Simulation summary

LiBaSrAu (Pmmn) was studied in PET-OMAD, harmonic, on a structure that the potential relaxed and DFT didn't, where its lowest Γ-point optical phonon frequency from a machine-learned potential (negative if imaginary) equals 26 cm⁻¹, its highest zone-centre mode wavenumber from an ML force field neglecting LO/TO splitting equals 300 cm⁻¹, its lowest cell-doubling zone-boundary phonon frequency (MLIP, imaginary modes shown as negative) equals 13 cm⁻¹, its most negative phonon frequency (MLIP, 0 if no imaginary modes) equals 0 cm⁻¹, its highest phonon wavenumber calculated with a machine-learning force field equals 310 cm⁻¹ and its ⟨ωph⟩ (ML potential) equals 114 cm⁻¹.